First-principles data

Within DFT-r2SCAN, the 99Ru nuclear gamma resonance (NGR) spectrum of Y₃RuAl₃Ge₂ (P6̄2m, No. 189) is found to have an isomer shift at Ru nuclei with respect to a metallic Ru absorber of -0.22 mm/s, a Ru Mössbauer quadrupole coupling constant e²qQ of 0.07 mm/s, an electric field gradient V_zz at Ru of 0.92 ×10²¹ V/m² and a Ru quadrupolar asymmetry parameter η_Q of 0.00.
The 99Ru Mössbauer spectrum of SrRuF6 (C2) was studied in DFT-r2SCAN, where its isomer shift at Ru nuclei with respect to a metallic Ru absorber equals -0.33 mm/s, its Ru Mössbauer quadrupole coupling constant e²qQ equals 1.66 mm/s, its electric field gradient V_zz at Ru equals 21.4 ×10²¹ V/m² and its Ru quadrupolar asymmetry parameter η_Q equals 0.39.
The 99Ru nuclear gamma resonance (NGR) spectrum of MoRu₂Zn (P4/mmm, No. 123) was studied in DFT-r2SCAN, where its isomer shift at Ru nuclei with respect to a metallic Ru absorber equals -0.21 mm/s, its Ru Mössbauer quadrupole coupling constant e²qQ equals -0.28 mm/s, its electric field gradient V_zz at Ru equals -3.68 ×10²¹ V/m² and its Ru quadrupolar asymmetry parameter η_Q equals 0.00.
The 99Ru nuclear gamma resonance (NGR) spectrum of YRu₂Zn₂₀ (Fd3̄m, No. 227) was studied in DFT-r2SCAN, where its isomer shift at Ru nuclei with respect to a metallic Ru absorber equals -0.44 mm/s, its Ru Mössbauer quadrupole coupling constant e²qQ equals -0.65 mm/s, its electric field gradient V_zz at Ru equals -8.37 ×10²¹ V/m² and its Ru quadrupolar asymmetry parameter η_Q equals 0.00.
The 99Ru Mössbauer spectrum of SrRu4P12 (Im-3) was studied in DFT-r2SCAN, where its isomer shift at Ru nuclei with respect to a metallic Ru absorber equals -0.23 mm/s, its Ru Mössbauer quadrupole coupling constant e²qQ equals 0.66 mm/s, its electric field gradient V_zz at Ru equals 8.47 ×10²¹ V/m² and its Ru quadrupolar asymmetry parameter η_Q equals 0.00.
The 99Ru Mössbauer spectrum of HfNbRu2 (P4/mmm) was studied in DFT-r2SCAN, where its isomer shift at Ru nuclei with respect to a metallic Ru absorber equals -0.04 mm/s, its Ru Mössbauer quadrupole coupling constant e²qQ equals 0.10 mm/s, its electric field gradient V_zz at Ru equals 1.24 ×10²¹ V/m² and its Ru quadrupolar asymmetry parameter η_Q equals 0.00.
The 99Ru nuclear gamma resonance (NGR) spectrum of C₅H₁₈Cl₃N₅O₃RuS (P2₁, No. 4) was studied in r²SCAN+rVV10, where its isomer shift at Ru nuclei with respect to a metallic Ru absorber equals -0.40 mm/s, its Ru Mössbauer quadrupole coupling constant e²qQ equals -0.73 mm/s, its electric field gradient V_zz at Ru equals -9.45 ×10²¹ V/m² and its Ru quadrupolar asymmetry parameter η_Q equals 0.90.
The 99Ru Mössbauer spectrum of MgNiRuIn (F-43m) was studied in DFT-r2SCAN, where its isomer shift at Ru nuclei with respect to a metallic Ru absorber equals -0.64 mm/s and its Ru Mössbauer quadrupole coupling constant e²qQ equals 0.00 mm/s.
The 99Ru nuclear gamma resonance (NGR) spectrum of C₈H₇IO₂Ru (P1̄, No. 2) was studied in r²SCAN+rVV10, where its isomer shift at Ru nuclei with respect to a metallic Ru absorber equals -0.25 mm/s, its Ru Mössbauer quadrupole coupling constant e²qQ equals 0.82 mm/s, its electric field gradient V_zz at Ru equals 10.6 ×10²¹ V/m² and its Ru quadrupolar asymmetry parameter η_Q equals 0.66.
Within DFT-r2SCAN, the 99Ru nuclear gamma resonance (NGR) spectrum of EuRu₂Ge₂ (I4/mmm, No. 139) is found to have an isomer shift at Ru nuclei with respect to a metallic Ru absorber of -0.46 mm/s, a Ru Mössbauer quadrupole coupling constant e²qQ of 0.46 mm/s, an electric field gradient V_zz at Ru of 5.99 ×10²¹ V/m² and a Ru quadrupolar asymmetry parameter η_Q of 0.00.
Within DFT-r2SCAN, the 99Ru nuclear gamma resonance (NGR) spectrum of SrRuF₅ (C2/c, No. 15) is found to have an isomer shift at Ru nuclei with respect to a metallic Ru absorber of -0.79 mm/s, a Ru Mössbauer quadrupole coupling constant e²qQ of -1.29 mm/s, an electric field gradient V_zz at Ru of -16.6 ×10²¹ V/m² and a Ru quadrupolar asymmetry parameter η_Q of 0.68.
The 99Ru nuclear gamma resonance (NGR) spectrum of TlZnRuCl₆ (P312, No. 149) was studied in r²SCAN+rVV10, where its isomer shift at Ru nuclei with respect to a metallic Ru absorber equals -0.64 mm/s, its Ru Mössbauer quadrupole coupling constant e²qQ equals -1.38 mm/s, its electric field gradient V_zz at Ru equals -17.8 ×10²¹ V/m² and its Ru quadrupolar asymmetry parameter η_Q equals 0.49.